formula, symmetry, theory, result
orthorhombic CaNiSi2, Cmcm, r2SCAN, ħω_p 5.0 eV; root mean square electron velocity on the Fermi surface 0.65 ×10⁶ m/s; electronic density of states N(E_F) for both spin directions 0.38 per eV per atom; electron-phonon interaction constant λ_el-ph 0.42; transport EPC parameter 0.44; phonon energy ħω where cumulative λ_tr(ω) reaches λ_tr/2 19 meV
tetragonal ScPd6Sb, P4/mmm, r2SCAN, ħω_p 3.3 eV; root mean square electron velocity on the Fermi surface 0.45 ×10⁶ m/s; logarithmic moment ω_ln of the Eliashberg function 9.1 meV; ħω̄_2 12 meV; electron-phonon coupling constant λ times mean square phonon energy 51 meV²; phonon energy at 50% of the integrated e-ph coupling strength λ 9.9 meV
Ba2PtCu, R3m, r2SCAN, Drude plasma frequency in the a direction 3.4 eV; ω_p (E ∥ c) 3.1 eV
hexagonal SrPtSb, P-6m2, r2SCAN, Drude plasma frequency in the a direction 5.5 eV; ω_p (E ∥ c) 2.9 eV